Relaxed structures from a DFT study of RuO(chd) adsorbed on Ru(10-15) precovered with 11.8 O per nm²

They can include metastable forms and reference structures, such as a clean host or a free molecule. Learned potentials proposed many of the starting structures, and made any amorphous part.

A slab (C6H8O17Ru81), relaxed in rev-vdW-DF2 with the first 40 atoms held:
112
Lattice="12.5651 0 0 -1.1695 10.7792 0 0 0 25" pbc="T T F"
Ru 6.883 0.747 6
Ru 6.591 3.442 6
Ru 6.299 6.136 6
Ru 6.006 8.831 6
Ru 0.308 0.034 6.134
Ru 0.016 2.728 6.134
Ru -0.276 5.423 6.134
Ru -0.569 8.118 6.134
Ru 4.544 1.856 6.803
Ru 4.252 4.551 6.803
Ru 3.96 7.246 6.803
Ru 3.667 9.941 6.803
Ru 10.535 1.143 6.937
Ru 10.242 3.838 6.937
Ru 9.95 6.533 6.937
Ru 9.657 9.227 6.937
Ru 2.498 0.271 7.607
Ru 2.205 2.966 7.607
Ru 1.913 5.661 7.607
Ru 1.621 8.355 7.607
Ru 8.196 2.252 7.741
Ru 7.903 4.947 7.741
Ru 7.611 7.642 7.741
Ru 7.318 10.337 7.741
Ru 0.159 1.381 8.411
Ru -0.134 4.075 8.411
Ru -0.426 6.77 8.411
Ru -0.718 9.465 8.411
Ru 6.149 0.667 8.544
Ru 5.857 3.362 8.544
Ru 5.564 6.057 8.544
Ru 5.272 8.752 8.544
Ru 10.385 2.49 9.214
Ru 10.092 5.185 9.214
Ru 9.8 7.88 9.214
Ru 9.508 10.574 9.214
Ru 3.81 1.777 9.348
Ru 3.518 4.471 9.348
Ru 3.225 7.166 9.348
Ru 2.933 9.861 9.348
Ru 8.339 0.903 9.992
Ru 8.059 3.598 9.991
Ru 7.777 6.299 10.027
Ru 7.473 8.987 10.01
Ru 1.753 0.194 10.144
Ru 1.464 2.876 10.149
Ru 1.165 5.584 10.144
Ru 0.879 8.265 10.142
Ru 5.961 2.019 10.81
Ru 5.66 4.718 10.821
Ru 5.393 7.413 10.829
Ru 5.107 10.094 10.839
Ru 11.955 1.295 10.927
Ru 11.664 3.983 10.942
Ru 11.395 6.675 10.932
Ru 11.103 9.399 10.939
Ru 4.008 0.44 11.665
Ru 3.714 3.143 11.666
Ru 9.291 5.086 11.742
Ru 3.437 5.829 11.673
Ru 3.143 8.505 11.684
Ru 8.772 10.451 11.698
Ru 9.619 2.396 11.784
Ru 8.974 7.801 11.751
Ru 1.281 4.218 12.437
Ru 0.988 6.923 12.43
Ru 0.737 9.613 12.439
Ru 7.633 0.836 12.52
Ru 1.57 1.519 12.512
Ru 7.293 3.53 12.488
Ru 7.048 6.198 12.521
Ru 6.778 9.048 12.523
Ru 11.811 2.579 13.199
Ru 11.437 5.283 13.228
Ru 11.14 8.033 13.203
Ru 10.906 10.742 13.195
O 2.919 0.313 13.32
O 2.606 3.021 13.308
O 2.287 5.69 13.285
O 2.019 8.374 13.316
Ru 5.388 1.94 13.401
Ru 4.532 10.082 13.414
Ru 5.04 4.643 13.512
Ru 4.762 7.358 13.506
O 8.627 2.355 13.592
O 9.659 5.113 13.694
O 9.375 7.748 13.69
O 6.673 7.646 13.886
O 6.942 4.821 13.973
Ru 9.814 0.819 14.138
O -0.204 6.774 14.128
O -0.472 9.466 14.126
O 0.472 1.383 14.223
O 0.104 4.077 14.159
O 4.408 5.958 14.743
O 5.562 0.622 14.792
O 4.912 3.164 14.756
O 4.365 8.777 14.766
H 9.79 9.168 15.412
H 7.349 9.577 15.675
C 9.488 10.172 15.715
C 8.081 10.372 15.837
H 7.79 1.219 16.04
H 9.613 2.957 16.014
C 8.848 0.943 16.069
C 9.903 1.905 16.102
H 0.069 0.024 16.298
H 12.001 2.256 16.358
C 11.597 0.13 16.644
C 11.214 1.612 16.778
H 10.372 10.397 17.622
H 11.12 1.906 17.84

A slab (C6H8O17Ru81), relaxed in rev-vdW-DF2 with the first 40 atoms held:
112
Lattice="12.5651 0 0 -1.1695 10.7792 0 0 0 25" pbc="T T F"
Ru 6.883 0.747 6
Ru 6.591 3.442 6
Ru 6.299 6.136 6
Ru 6.006 8.831 6
Ru 0.308 0.034 6.134
Ru 0.016 2.728 6.134
Ru -0.276 5.423 6.134
Ru -0.569 8.118 6.134
Ru 4.544 1.856 6.803
Ru 4.252 4.551 6.803
Ru 3.96 7.246 6.803
Ru 3.667 9.941 6.803
Ru 10.535 1.143 6.937
Ru 10.242 3.838 6.937
Ru 9.95 6.533 6.937
Ru 9.657 9.227 6.937
Ru 2.498 0.271 7.607
Ru 2.205 2.966 7.607
Ru 1.913 5.661 7.607
Ru 1.621 8.355 7.607
Ru 8.196 2.252 7.741
Ru 7.903 4.947 7.741
Ru 7.611 7.642 7.741
Ru 7.318 10.337 7.741
Ru 0.159 1.381 8.411
Ru -0.134 4.075 8.411
Ru -0.426 6.77 8.411
Ru -0.718 9.465 8.411
Ru 6.149 0.667 8.544
Ru 5.857 3.362 8.544
Ru 5.564 6.057 8.544
Ru 5.272 8.752 8.544
Ru 10.385 2.49 9.214
Ru 10.092 5.185 9.214
Ru 9.8 7.88 9.214
Ru 9.508 10.574 9.214
Ru 3.81 1.777 9.348
Ru 3.518 4.471 9.348
Ru 3.225 7.166 9.348
Ru 2.933 9.861 9.348
Ru 8.348 0.905 10.004
Ru 8.054 3.59 9.992
Ru 7.771 6.3 10.029
Ru 7.472 8.995 10.022
Ru 1.469 2.885 10.126
Ru 1.171 5.585 10.143
Ru 0.885 8.272 10.129
Ru 1.782 0.198 10.162
Ru 5.975 2.004 10.818
Ru 5.668 4.721 10.829
Ru 5.392 7.404 10.822
Ru 5.108 10.092 10.817
Ru 11.96 1.29 10.914
Ru 11.677 3.993 10.948
Ru 11.382 6.675 10.948
Ru 11.096 9.407 10.927
Ru 3.958 0.421 11.636
Ru 3.713 3.116 11.654
Ru 9.275 5.089 11.734
Ru 3.436 5.826 11.684
Ru 3.12 8.535 11.675
Ru 8.788 10.464 11.718
Ru 9.614 2.391 11.811
Ru 8.979 7.818 11.753
Ru 1.603 1.481 12.415
Ru 1.299 4.236 12.43
Ru 0.99 6.91 12.425
Ru 0.75 9.651 12.382
Ru 7.307 3.475 12.48
Ru 7.042 6.245 12.533
Ru 6.749 8.946 12.535
Ru 7.645 0.902 12.556
Ru 11.866 2.586 13.194
Ru 11.425 5.274 13.243
Ru 11.164 8.053 13.221
Ru 10.976 10.767 13.181
O 2.595 2.954 13.275
O 2.306 5.7 13.306
O 1.979 8.424 13.298
Ru 5.269 1.889 13.391
Ru 5.028 4.618 13.504
Ru 4.73 7.339 13.529
Ru 4.371 10.025 13.477
O 8.659 2.42 13.655
O 9.646 5.143 13.685
O 9.398 7.781 13.689
O 6.932 4.798 13.912
O 6.648 7.571 13.97
O 6.271 10.291 13.959
O 0.134 4.094 14.146
O -0.196 6.773 14.123
O -0.373 9.485 14.082
Ru 9.958 0.986 14.191
O 0.608 1.387 14.164
O 4.982 0.583 14.74
O 4.832 3.164 14.736
O 4.432 5.901 14.769
O 4.066 8.645 14.756
H 10.135 9.361 15.477
H 7.707 9.717 15.786
C 9.818 10.369 15.756
C 8.418 10.533 15.93
H 9.839 3.132 16.033
C 10.167 2.091 16.122
C 9.146 1.094 16.168
H 8.081 1.336 16.203
H 12.268 2.501 16.248
H 0.402 0.284 16.263
C 11.937 0.378 16.63
C 11.521 1.854 16.731
H 10.744 10.674 17.624
H 11.476 2.184 17.786

A slab (C6H8O17Ru81), relaxed in rev-vdW-DF2 with the first 40 atoms held:
112
Lattice="12.5651 0 0 -1.1695 10.7792 0 0 0 25" pbc="T T F"
Ru 6.883 0.747 6
Ru 6.591 3.442 6
Ru 6.299 6.136 6
Ru 6.006 8.831 6
Ru 0.308 0.034 6.134
Ru 0.016 2.728 6.134
Ru -0.276 5.423 6.134
Ru -0.569 8.118 6.134
Ru 4.544 1.856 6.803
Ru 4.252 4.551 6.803
Ru 3.96 7.246 6.803
Ru 3.667 9.941 6.803
Ru 10.535 1.143 6.937
Ru 10.242 3.838 6.937
Ru 9.95 6.533 6.937
Ru 9.657 9.227 6.937
Ru 2.498 0.271 7.607
Ru 2.205 2.966 7.607
Ru 1.913 5.661 7.607
Ru 1.621 8.355 7.607
Ru 8.196 2.252 7.741
Ru 7.903 4.947 7.741
Ru 7.611 7.642 7.741
Ru 7.318 10.337 7.741
Ru 0.159 1.381 8.411
Ru -0.134 4.075 8.411
Ru -0.426 6.77 8.411
Ru -0.718 9.465 8.411
Ru 6.149 0.667 8.544
Ru 5.857 3.362 8.544
Ru 5.564 6.057 8.544
Ru 5.272 8.752 8.544
Ru 10.385 2.49 9.214
Ru 10.092 5.185 9.214
Ru 9.8 7.88 9.214
Ru 9.508 10.574 9.214
Ru 3.81 1.777 9.348
Ru 3.518 4.471 9.348
Ru 3.225 7.166 9.348
Ru 2.933 9.861 9.348
Ru 8.35 0.902 9.994
Ru 8.06 3.599 9.995
Ru 7.774 6.295 10.035
Ru 7.478 8.984 10.023
Ru 1.76 0.199 10.142
Ru 1.467 2.878 10.147
Ru 1.168 5.579 10.139
Ru 0.884 8.265 10.137
Ru 5.978 2.013 10.805
Ru 5.672 4.711 10.803
Ru 5.389 7.405 10.824
Ru 5.092 10.089 10.836
Ru 11.959 1.295 10.924
Ru 11.676 3.99 10.944
Ru 11.381 6.675 10.935
Ru 11.099 9.4 10.937
Ru 4.021 0.425 11.66
Ru 3.705 3.143 11.669
Ru 9.299 5.095 11.743
Ru 3.413 5.833 11.661
Ru 3.146 8.519 11.669
Ru 8.782 10.461 11.712
Ru 9.628 2.393 11.795
Ru 8.971 7.802 11.772
Ru 0.976 6.918 12.416
Ru 0.724 9.616 12.417
Ru 7.659 0.885 12.541
Ru 1.604 1.539 12.5
Ru 7.296 3.491 12.506
Ru 1.31 4.217 12.452
Ru 6.757 8.943 12.535
Ru 7.042 6.203 12.555
Ru 11.845 2.593 13.197
Ru 11.447 5.285 13.23
Ru 11.143 8.044 13.207
Ru 10.94 10.763 13.191
O 2.926 0.291 13.307
Ru 5.34 1.994 13.35
O 2.285 5.717 13.291
O 2.002 8.381 13.283
O 2.669 3.023 13.354
Ru 5.063 4.598 13.393
Ru 4.441 10.027 13.54
O 8.651 2.411 13.63
Ru 4.707 7.348 13.555
O 9.667 5.131 13.693
O 9.381 7.786 13.715
O 6.965 4.777 13.988
O 6.627 7.549 13.956
O 6.331 10.284 13.976
O -0.204 6.785 14.128
O -0.446 9.474 14.118
Ru 9.955 0.995 14.208
O 0.53 1.405 14.202
O 0.126 4.091 14.166
O 5.219 0.847 14.732
O 4.463 5.757 14.691
O 4.082 8.66 14.786
H 10.104 9.393 15.541
H 7.673 9.755 15.833
C 9.783 10.401 15.809
H 9.812 3.171 15.998
C 8.384 10.572 15.971
C 10.136 2.131 16.111
C 9.111 1.137 16.17
H 8.046 1.379 16.185
H 0.363 0.329 16.302
H 12.232 2.549 16.284
C 11.9 0.425 16.671
C 11.478 1.901 16.755
H 10.713 10.733 17.671
H 11.406 2.236 17.806

A slab (C6H8O17Ru81), relaxed in rev-vdW-DF2 with the first 40 atoms held:
112
Lattice="12.5651 0 0 -1.1695 10.7792 0 0 0 25" pbc="T T F"
Ru 6.883 0.747 6
Ru 6.591 3.442 6
Ru 6.299 6.136 6
Ru 6.006 8.831 6
Ru 0.308 0.034 6.134
Ru 0.016 2.728 6.134
Ru -0.276 5.423 6.134
Ru -0.569 8.118 6.134
Ru 4.544 1.856 6.803
Ru 4.252 4.551 6.803
Ru 3.96 7.246 6.803
Ru 3.667 9.941 6.803
Ru 10.535 1.143 6.937
Ru 10.242 3.838 6.937
Ru 9.95 6.533 6.937
Ru 9.657 9.227 6.937
Ru 2.498 0.271 7.607
Ru 2.205 2.966 7.607
Ru 1.913 5.661 7.607
Ru 1.621 8.355 7.607
Ru 8.196 2.252 7.741
Ru 7.903 4.947 7.741
Ru 7.611 7.642 7.741
Ru 7.318 10.337 7.741
Ru 0.159 1.381 8.411
Ru -0.134 4.075 8.411
Ru -0.426 6.77 8.411
Ru -0.718 9.465 8.411
Ru 6.149 0.667 8.544
Ru 5.857 3.362 8.544
Ru 5.564 6.057 8.544
Ru 5.272 8.752 8.544
Ru 10.385 2.49 9.214
Ru 10.092 5.185 9.214
Ru 9.8 7.88 9.214
Ru 9.508 10.574 9.214
Ru 3.81 1.777 9.348
Ru 3.518 4.471 9.348
Ru 3.225 7.166 9.348
Ru 2.933 9.861 9.348
Ru 8.341 0.9 9.993
Ru 8.055 3.61 10.011
Ru 7.79 6.296 10.042
Ru 7.458 8.994 9.983
Ru 1.755 0.212 10.114
Ru 0.875 8.248 10.117
Ru 1.468 2.879 10.155
Ru 1.18 5.59 10.153
Ru 5.981 2.013 10.828
Ru 5.661 4.702 10.805
Ru 5.376 7.4 10.835
Ru 5.094 10.096 10.839
Ru 11.954 1.303 10.908
Ru 11.68 3.976 10.921
Ru 11.378 6.685 10.903
Ru 11.13 9.387 10.924
Ru 3.997 0.441 11.671
Ru 9.619 2.399 11.713
Ru 3.708 3.139 11.675
Ru 3.425 5.824 11.68
Ru 9.109 7.778 11.732
Ru 3.124 8.502 11.679
Ru 8.805 10.54 11.717
Ru 9.316 5.11 11.803
Ru 0.721 9.624 12.376
Ru 1.529 1.475 12.496
Ru 7.36 3.472 12.526
Ru 1.249 4.221 12.463
Ru 7.062 6.215 12.535
Ru 0.932 6.967 12.475
Ru 6.702 8.916 12.535
Ru 7.636 0.851 12.553
O 8.569 9.148 13.126
Ru 11.741 2.603 13.183
Ru 11.496 5.336 13.179
Ru 11.262 8.12 13.212
Ru 10.978 10.632 13.21
O 2.874 0.272 13.334
O 2.562 2.989 13.288
O 2.261 5.721 13.281
O 1.984 8.423 13.323
Ru 5.393 1.937 13.398
Ru 4.536 10.04 13.411
Ru 5.056 4.63 13.495
Ru 4.765 7.331 13.503
O 9.71 4.828 13.799
O 6.964 4.801 13.949
O 6.666 7.541 13.988
O 8.615 1.035 14.151
O 0.369 1.398 14.206
O 0.091 4.062 14.178
O -0.186 6.781 14.199
Ru 9.361 2.825 14.282
O 11.032 9.366 14.649
O 4.883 3.162 14.748
O 4.402 5.927 14.737
O 5.479 0.597 14.76
O 4.345 8.744 14.764
H 11.381 1.549 15.97
C 10.377 1.945 16.145
H 6.818 3.304 16.12
H 11.085 4.031 16.143
H 8.689 4.915 16.11
C 10.232 3.352 16.198
C 8.883 3.85 16.249
H 9.442 0.033 16.319
H 7.281 0.889 16.285
C 7.833 2.938 16.3
C 9.407 1.015 16.814
C 7.965 1.552 16.836
H 9.786 0.849 17.839
H 7.563 1.581 17.868

A slab (C6H8O17Ru81), relaxed in rev-vdW-DF2 with the first 40 atoms held:
112
Lattice="12.5651 0 0 -1.1695 10.7792 0 0 0 25" pbc="T T F"
Ru 6.883 0.747 6
Ru 6.591 3.442 6
Ru 6.299 6.136 6
Ru 6.006 8.831 6
Ru 0.308 0.034 6.134
Ru 0.016 2.728 6.134
Ru -0.276 5.423 6.134
Ru -0.569 8.118 6.134
Ru 4.544 1.856 6.803
Ru 4.252 4.551 6.803
Ru 3.96 7.246 6.803
Ru 3.667 9.941 6.803
Ru 10.535 1.143 6.937
Ru 10.242 3.838 6.937
Ru 9.95 6.533 6.937
Ru 9.657 9.227 6.937
Ru 2.498 0.271 7.607
Ru 2.205 2.966 7.607
Ru 1.913 5.661 7.607
Ru 1.621 8.355 7.607
Ru 8.196 2.252 7.741
Ru 7.903 4.947 7.741
Ru 7.611 7.642 7.741
Ru 7.318 10.337 7.741
Ru 0.159 1.381 8.411
Ru -0.134 4.075 8.411
Ru -0.426 6.77 8.411
Ru -0.718 9.465 8.411
Ru 6.149 0.667 8.544
Ru 5.857 3.362 8.544
Ru 5.564 6.057 8.544
Ru 5.272 8.752 8.544
Ru 10.385 2.49 9.214
Ru 10.092 5.185 9.214
Ru 9.8 7.88 9.214
Ru 9.508 10.574 9.214
Ru 3.81 1.777 9.348
Ru 3.518 4.471 9.348
Ru 3.225 7.166 9.348
Ru 2.933 9.861 9.348
Ru 8.345 0.91 9.999
Ru 8.059 3.597 9.994
Ru 7.776 6.295 10.031
Ru 7.483 8.988 10.022
Ru 1.763 0.204 10.121
Ru 1.473 2.877 10.144
Ru 1.17 5.592 10.141
Ru 0.882 8.26 10.117
Ru 5.972 1.999 10.831
Ru 5.672 4.721 10.825
Ru 5.391 7.403 10.819
Ru 5.096 10.096 10.831
Ru 11.964 1.29 10.918
Ru 11.68 3.987 10.942
Ru 11.395 6.674 10.929
Ru 11.1 9.405 10.948
Ru 4.017 0.415 11.667
Ru 3.726 3.137 11.669
Ru 9.29 5.098 11.743
Ru 3.44 5.826 11.681
Ru 3.141 8.515 11.692
Ru 8.779 10.461 11.704
Ru 9.633 2.401 11.816
Ru 8.977 7.819 11.756
Ru 1.308 4.233 12.424
Ru 0.988 6.924 12.419
Ru 0.673 9.585 12.389
Ru 1.581 1.506 12.469
Ru 7.314 3.481 12.487
Ru 7.047 6.24 12.529
Ru 6.763 8.94 12.522
Ru 7.663 0.897 12.555
Ru 11.174 8.056 13.137
Ru 10.955 10.74 13.143
Ru 11.854 2.607 13.204
Ru 11.446 5.276 13.245
O 2.864 0.243 13.291
O 2.608 3.002 13.296
O 2.299 5.706 13.298
O 1.948 8.401 13.309
Ru 5.338 1.934 13.416
Ru 5.042 4.635 13.51
Ru 4.735 7.336 13.539
Ru 4.442 10.031 13.503
O 8.658 2.438 13.672
O 9.658 5.234 13.684
O 9.409 7.983 13.696
O 6.95 4.809 13.918
O 6.655 7.567 13.962
O 6.336 10.275 13.963
O -0.212 6.87 14.125
Ru 9.961 1.024 14.166
O 0.551 1.347 14.175
O 0.148 4.107 14.154
O 5.158 0.623 14.777
O 4.889 3.189 14.767
O 4.424 5.904 14.778
O 4.089 8.658 14.768
H 10.578 9.52 15.214
H 8.115 9.409 15.467
C 10.078 10.448 15.544
C 8.661 10.323 15.704
C 9.168 0.741 16.142
H 8.077 0.782 16.202
C 9.987 1.902 16.229
H 0.507 0.545 16.327
H 12.004 2.631 16.282
H 9.474 2.869 16.263
C 12.009 0.469 16.584
C 11.389 1.859 16.77
H 10.776 10.668 17.521
H 11.352 2.139 17.84

A slab (C6H8O17Ru81), relaxed in rev-vdW-DF2 with the first 40 atoms held:
112
Lattice="12.5651 0 0 -1.1695 10.7792 0 0 0 25" pbc="T T F"
Ru 6.883 0.747 6
Ru 6.591 3.442 6
Ru 6.299 6.136 6
Ru 6.006 8.831 6
Ru 0.308 0.034 6.134
Ru 0.016 2.728 6.134
Ru -0.276 5.423 6.134
Ru -0.569 8.118 6.134
Ru 4.544 1.856 6.803
Ru 4.252 4.551 6.803
Ru 3.96 7.246 6.803
Ru 3.667 9.941 6.803
Ru 10.535 1.143 6.937
Ru 10.242 3.838 6.937
Ru 9.95 6.533 6.937
Ru 9.657 9.227 6.937
Ru 2.498 0.271 7.607
Ru 2.205 2.966 7.607
Ru 1.913 5.661 7.607
Ru 1.621 8.355 7.607
Ru 8.196 2.252 7.741
Ru 7.903 4.947 7.741
Ru 7.611 7.642 7.741
Ru 7.318 10.337 7.741
Ru 0.159 1.381 8.411
Ru -0.134 4.075 8.411
Ru -0.426 6.77 8.411
Ru -0.718 9.465 8.411
Ru 6.149 0.667 8.544
Ru 5.857 3.362 8.544
Ru 5.564 6.057 8.544
Ru 5.272 8.752 8.544
Ru 10.385 2.49 9.214
Ru 10.092 5.185 9.214
Ru 9.8 7.88 9.214
Ru 9.508 10.574 9.214
Ru 3.81 1.777 9.348
Ru 3.518 4.471 9.348
Ru 3.225 7.166 9.348
Ru 2.933 9.861 9.348
Ru 8.361 0.908 10.016
Ru 8.036 3.585 9.981
Ru 7.776 6.297 10.026
Ru 7.458 8.987 9.986
Ru 1.184 5.56 10.113
Ru 0.884 8.304 10.111
Ru 1.769 0.184 10.151
Ru 1.485 2.904 10.152
Ru 5.983 2.017 10.85
Ru 5.676 4.711 10.825
Ru 5.386 7.395 10.836
Ru 5.093 10.088 10.837
Ru 11.96 1.292 10.931
Ru 11.678 3.989 10.898
Ru 11.393 6.684 10.924
Ru 11.106 9.415 10.906
Ru 3.996 0.423 11.673
Ru 3.711 3.151 11.679
Ru 9.386 5.126 11.656
Ru 3.429 5.821 11.696
Ru 9.111 7.746 11.71
Ru 3.115 8.521 11.684
Ru 9.663 2.39 11.79
Ru 8.811 10.504 11.781
Ru 0.978 6.934 12.352
Ru 7.635 0.862 12.533
Ru 1.554 1.553 12.479
Ru 7.392 3.455 12.539
Ru 1.223 4.309 12.47
Ru 7.105 6.191 12.543
Ru 6.771 8.867 12.549
Ru 0.648 9.572 12.477
Ru 12.121 0.046 13.224
Ru 11.856 2.632 13.185
Ru 11.454 5.456 13.199
Ru 11.252 7.938 13.179
O 8.683 9.042 13.156
O 2.864 0.287 13.288
O 2.563 3.065 13.284
O 2.245 5.771 13.314
O 1.958 8.36 13.316
Ru 5.366 1.94 13.407
Ru 5.109 4.622 13.483
Ru 4.751 7.31 13.518
Ru 4.427 10.015 13.493
O 9.131 3.121 13.573
O 6.299 10.262 13.932
O 7.022 4.791 13.963
O 6.654 7.483 13.989
Ru 9.811 1.297 14.161
O 0.528 1.461 14.237
O 0.047 4.162 14.178
O -0.503 9.48 14.178
O 11.085 6.672 14.627
O 5.121 0.609 14.744
O 4.89 3.183 14.748
O 4.422 5.878 14.738
O 4.101 8.63 14.752
H 9.917 9.591 15.469
H 7.491 9.974 15.716
C 9.598 10.599 15.747
C 9.368 0.007 15.872
H 9.635 3.379 16.05
C 8.915 1.345 16.109
H 7.849 1.583 16.145
C 9.945 2.333 16.124
H 0.173 0.493 16.325
H 12.046 2.719 16.272
C 11.696 0.596 16.651
C 11.29 2.075 16.746
H 11.63 0.108 17.641
H 11.238 2.407 17.8

A slab (O16Ru80), relaxed in rev-vdW-DF2 with the first 40 atoms held:
96
Lattice="12.5651 0 0 -1.1695 10.7792 0 0 0 25" pbc="T T F"
Ru 6.883 0.747 6
Ru 6.591 3.442 6
Ru 6.299 6.136 6
Ru 6.006 8.831 6
Ru 0.308 0.034 6.134
Ru 0.016 2.728 6.134
Ru -0.276 5.423 6.134
Ru -0.569 8.118 6.134
Ru 4.544 1.856 6.803
Ru 4.252 4.551 6.803
Ru 3.96 7.246 6.803
Ru 3.667 9.941 6.803
Ru 10.535 1.143 6.937
Ru 10.242 3.838 6.937
Ru 9.95 6.533 6.937
Ru 9.657 9.227 6.937
Ru 2.498 0.271 7.607
Ru 2.205 2.966 7.607
Ru 1.913 5.661 7.607
Ru 1.621 8.355 7.607
Ru 8.196 2.252 7.741
Ru 7.903 4.947 7.741
Ru 7.611 7.642 7.741
Ru 7.318 10.337 7.741
Ru 0.159 1.381 8.411
Ru -0.134 4.075 8.411
Ru -0.426 6.77 8.411
Ru -0.718 9.465 8.411
Ru 6.149 0.667 8.544
Ru 5.857 3.362 8.544
Ru 5.564 6.057 8.544
Ru 5.272 8.752 8.544
Ru 10.385 2.49 9.214
Ru 10.092 5.185 9.214
Ru 9.8 7.88 9.214
Ru 9.508 10.574 9.214
Ru 3.81 1.777 9.348
Ru 3.518 4.471 9.348
Ru 3.225 7.166 9.348
Ru 2.933 9.861 9.348
Ru 8.352 0.909 10.003
Ru 8.049 3.591 9.985
Ru 7.784 6.302 10.03
Ru 7.447 8.987 9.979
Ru 1.184 5.554 10.12
Ru 0.887 8.305 10.116
Ru 1.769 0.181 10.163
Ru 1.478 2.905 10.168
Ru 5.991 2.024 10.848
Ru 5.685 4.705 10.821
Ru 5.096 10.087 10.843
Ru 11.954 1.294 10.919
Ru 11.666 3.982 10.884
Ru 11.389 6.687 10.923
Ru 5.393 7.409 10.857
Ru 11.113 9.394 10.88
Ru 3.992 0.424 11.697
Ru 9.624 2.401 11.725
Ru 3.694 3.152 11.7
Ru 9.372 5.102 11.678
Ru 3.433 5.82 11.697
Ru 9.12 7.77 11.719
Ru 3.126 8.527 11.694
Ru 8.808 10.529 11.712
Ru 0.976 6.932 12.352
Ru 7.659 0.928 12.508
Ru 1.514 1.541 12.509
Ru 7.417 3.456 12.505
Ru 1.175 4.286 12.501
Ru 7.116 6.209 12.542
Ru 0.638 9.565 12.512
Ru 6.809 8.912 12.573
Ru 11.748 2.633 13.16
Ru 11.415 5.443 13.199
Ru 11.25 7.936 13.193
O 8.74 9.141 13.153
Ru 10.927 10.759 13.174
O 2.845 0.299 13.304
O 2.527 3.046 13.3
O 2.228 5.744 13.299
O 1.964 8.357 13.316
Ru 5.365 1.957 13.393
Ru 5.105 4.63 13.471
Ru 4.776 7.326 13.524
Ru 4.493 10.048 13.49
O 7.065 4.75 13.921
O 6.391 10.372 13.929
O 6.679 7.501 13.991
O 0.344 1.438 14.225
O -0.021 4.132 14.177
O -0.513 9.48 14.202
O 11.106 6.666 14.625
O 5.119 0.621 14.723
O 4.861 3.197 14.727
O 4.421 5.895 14.725
O 4.14 8.66 14.737
